First-principles data

We ran r2SCAN+rVV10 on Ag substituting for Rh in IrRhZnAl in F-43m (1 in 8) and found that its N(E) within ~0.4 eV of E$_F$ is 0.244 states/eV per atom. When a 2D slab of MgBrAt in C2/m (1L) is calculated with PET-MAD-S 1.6+D3(BJ) (machine-learned potential), the formation enthalpy is -1.42 eV atom⁻¹. We ran HSE06 on the (010) surface of Pd3NiZn2 in Cmmm (6.3 Å film) (remark: doubtful: it includes the strain energy of another functional's geometry) and found that its γ$_{surf}$ is 1.29 J/m^2. When Zr substituting for Ta in TiTaNbRh in F-43m (1 in 8) is calculated with r2SCAN, the lattice constant a is 6.383 Å, the doped-site bond distance d$_{avg}$, averaged over the 8 nearest neighbours is 2.789 Å and the per-atom volume change ΔV/V$_0$ is 0.635 %.